Calculated properties

[PBE] ordered In0.5Ga1.5S3 (space group R3) (remark: doubtful: the gap is so narrow that the bands may be inverted): electron effective mass m* = 0.05 m_e
[LDA] Ca4Bi2O (space group I4/mmm): electron effective mass m* = 0.18 m_e
[r2SCAN+rVV10] WSSe (space group Cm), two-dimensional (2D) nanosheet, 1 ML: electron effective mass m* = 0.31 m_e
[r2SCAN+rVV10] ZrHfP2Cl2 (space group Pm) (remark: doubtful): electron effective mass m* = 1.04 m_e
[GLLB-SC] ordered GaSe0.75S0.25 (space group Cm): electron effective mass m* = 0.18 m_e
[PBE] Rh4ZnMgO8 (space group F-43m): electron effective mass m* = 0.57 m_e
[PBE] ordered Sn0.5Si0.5O2 (space group Cmmm): electron effective mass m* = 0.27 m_e
[AM05] ZrPI (space group P3m1), sheet, 1 layer: electron effective mass m* = 0.58 m_e
[PBEsol] Ba4F4BrClI2 (space group I4mm): electron effective mass m* = 0.51 m_e
[PBEsol] cubic aluminum monophosphide: electron effective mass m* = 0.31 m_e
[r2SCAN+rVV10] InTe (indium(II) telluride) (space group P6_3/mmc), two-dimensional (2D) nanosheet, 1 ML (remark: doubtful): electron effective mass m* = 0.34 m_e
[LDA] PbC2O4 (lead(II) oxalate) (space group P-1), two-dimensional (2D) nanosheet, 2L: electron effective mass m* = 3.52 m_e